a mean-field microkinetic model on RPBE//rev-vdW-DF2 (worse than guessing on published processes) gives thermal-mode ALD Mo on Mo(110) (precursor: Mo(CH2CHCH2)4, co-reactant: CH3OH) (doses: 10 Pa for 2 s then 100 Pa for 10 s, with 5 s purges) (remark: this model missed its lab check; the precursor already loosens a ligand as it lands; the model has no sink for the precursor's carbon, so any that stays limits growth; saturation is unsure, as dense layers rebuild the surface; no growth of Mo, with solid C favoured; that may be false, as this functional puts deposition too far uphill) a net Mo loading per cycle at T = 100 °C of 0.00 atoms/nm², a net Mo loading per cycle at T = 200 °C of 0.00 atoms/nm², a net Mo loading per cycle at T = 300 °C of 0.00 atoms/nm² and a net Mo loading per cycle at T = 400 °C of 0.00 atoms/nm².